DFT results

Calculations on Mg3Zn2SSe4 (space group C2) with DFT (PBEsol) yield an incompressibility of 56 GPa.